Calculated properties

amorphous phase of InGaZnO₄ (3 K/ps quench), Ga atom (bonded to 4 O; 2.43 Å from the defect) at interstitial H (charge -1; as a hydroxyl; nearest metals Ga at 2.4 Å, Ga at 2.4 Å, In at 2.6 Å, In at 2.7 Å and In at 2.9 Å) / r2SCAN (remark: not checked against measurements; a learned potential made the glass; metals trap two of the electrons, and in HSE06 such forms are almost never as stable as charge +1; without the cell's charged background, about 0.2 eV higher per unit of positive charge; with the core hole its sign may differ) / initial-state ΔBE(Ga 1s) vs. the Ga mean in the defect-free film -0.10 eV / ΔEB(Ga 1s, initial state) with respect to the same site in the defect-free cell 0.02 eV